Calculated properties

AM05 predicts that SrLa4Te5 [I4/mmm] (remark: doubtful: it includes the strain energy of another functional's geometry) has a ΔE_f of -1.60 eV per atom.